{"formula": "K₂H₆PbO₆", "sg": "R3̄", "xc": "DFT-LDA", "remark": "doubtful: it includes the strain energy of another functional's geometry", "ΔHf [eV/atom]": -1.48}